Compound; Symmetry; System; Method; Remark; Result; experiment
In2BiSe; R-3m; -; MS-B86bl; -; calculated E_g 0.00 eV; -
YCu2GeSi; I4mm; -; HSE12s; -; average volume per atom 16.4 A^3/atom; -
tetragonal PdV2; P4/nmm; -; SCAN+rVV10; -; ΔE_f -0.23 eV atom⁻¹; -
rhombohedral SrBaI2Cl2; R3m; -; DFT (LDA); doubtful: it includes the strain energy of another functional's geometry; ΔE_f -2.32 eV atom⁻¹; -
rhombohedral AuRbCsCl; R3m; -; DD-r2SCANH; -; calculated E_g 4.58 eV; -
monoclinic Zn3Mg2Se3Te2; Cm; -; DFT (PBEsol); -; "modulus of rigidity (Hill average) 19.63 GPa; Young's modulus E in the Hill approximation 52.17 GPa; isotropic Poisson ratio (VRH) 0.329; longitudinal acoustic velocity (polycrystalline average) 4.057 km/s; v_t (polycrystal) 2.048 km/s; Θ_D (elastic) 230.3 K"; -
trigonal InB2P2Sb; P3m1; -; HISS; -; incompressibility 106 GPa; -
NbRuB; P-62m; -; MACE-MPA-0 (machine-learned potential); -; average volume per atom 12.3 A^3/atom; -
tetragonal Pt2FeMg; P4/mmm; +1% biaxial strain in (001), no Poisson relaxation; revTPSS; -; net magnetic moment μ 0.90 μB per atom; -
RbScO2; P63/mmc; at 4.5 GPa; hybrid DFT (HSE06); -; "cell parameter a 3.211 Å; lattice parameter c 12.59 Å; crystal density 4.801 g/cm³; average distance from each atom to its closest neighbor 2.301 Å; shortest center-to-vertex distance in the Sc coordination polyhedron 2.139 Å; maximum first-shell bond length around scandium 2.139 Å"; RbScO2 (β, P63/mmc) at ambient pressure: a = 3.25, c = 12.79 Å (X-ray diffraction)
orthorhombic Ga2InAlAs3Sb; Amm2; -; DFT (r2SCAN); -; average volume per atom 25.7 A^3/atom; -
awaruite (FeNi3); -; -; EAM (force field); without LO-TO splitting; ω_max(Γ) 311 cm⁻¹; -
CaMg3Si2; Pn-3m; -; DFT (PBEsol); -; "lattice thermal conductivity at 300 K, averaged over x, y and z 2.829 W/m·K; κ_l,avg (300 K, no isotope scattering) 2.860 W/m·K"; -
orthorhombic VCu3S2Te2; Cmm2; -; DFT (PBEsol); without LO-TO splitting; ω_max(Γ) 429 cm⁻¹; -
orthorhombic Pb2GeSi7; Imm2; constrained to the Sn2GeSi7 lattice; DFT (PBEsol); -; DOS within ~0.2 eV of E_F 0.091 states/eV per atom; -
monoclinic Lu3YC2F4; Cm; -; DFT (r2SCAN); doubtful; m_h* (harmonic average over directions) 0.930 mₑ; -
chalcopyrite copper gallium diselenide; -; (100)-plane biaxial strain: +0.5%; HISS; -; lowest zone-centre optic mode frequency (negative when imaginary) 68.25 cm⁻¹; -
B2NP; I-42d; -; DFT (PBEsol); -; ΔE_f -0.50 eV atom⁻¹; -
orthorhombic Pb4SnS2Se3; Imm2; -; DFT (LDA); doubtful: it includes the strain energy of another functional's geometry; ΔE_f -0.54 eV atom⁻¹; -
orthorhombic Al2Ga3P3Sb2; Imm2; -; DFT (PBEsol); -; lowest zone-centre optic mode frequency (negative when imaginary) 45.97 cm⁻¹; -
rhombohedral Mo2V3; R-3m; at 6 GPa; DFT (r2SCAN); -; average volume per atom 13.8 A^3/atom; -
trigonal Rh4Cu3Ge2; P-3m1; -; DFT (r2SCAN); -; "crystal density 10.59 g/cm³; average distance from each atom to its closest neighbor 2.493 Å; cell parameter a 4.137 Å; lattice parameter c 7.908 Å; ⟨d⟩ from the Rh site to its 14 NNs 2.738 Å"; -
tetragonal PbSbO2Br; I4mm; -; HSE06+BSE; -; "binding energy E_b of the lowest-energy direct exciton 0.319 eV; lowest bright exciton energy 2.711 eV; refractive index n at 589 nm with electron-hole interaction 2.841"; -
delafossite silver aluminate; R-3m; (0001)-plane biaxial strain: +0.5%; PET-OMat-S+D3(BJ) (machine-learned potential); -; "elastic strain energy 0.617 meV/atom; mean in-plane stress (negative in compression) 1.760 GPa"; -
trigonal MoVAs2; P-3m1; -; DFT (PBEsol); -; "lowest zone-centre optic mode frequency (negative when imaginary) 200.2 cm⁻¹; 300 K lattice-scattering resistivity in the basal plane 35.15 μΩ·cm; c-axis ρ_e-ph at 300 K 21.69 μΩ·cm; λ_ep 0.305; electronic mean free path ℓ at 300 K 5.315 nm"; -
CdI2-type tin diselenide; -; strained +1.5% in shear between [11-20] and [1-100]; rVV10; -; lowest zone-centre optic mode frequency (negative when imaginary) 117.3 cm⁻¹; -
hexagonal GaPt2Sc; P63/mmc; -; DFT (PBEsol); -; resistivity ρ at 300 K 26.0 μΩ·cm; -
tetragonal Pd4Mo; I4/m; (001)-plane biaxial strain: +1%; MEAM (force field); -; "elastic strain energy 1.487 meV/atom; mean in-plane stress (negative in compression) 1.542 GPa"; -
tetragonal HgBeGe2As4; I-42m; -; DFT (r2SCAN); -; calculated E_g 0.00 eV; -
SrCaIr4Ge4; Cmmm; +1.5% biaxial strain in the (001) plane, other dimensions held; SCAN; -; calculated E_g 0.00 eV; -
Al4BAs5; R3m; -; hybrid DFT (HSE06); -; ΔE_f -0.38 eV atom⁻¹; -
orthorhombic PtPdTe2; Pmmm; -; hybrid DFT (HSE06); -; calculated E_g 0.00 eV; -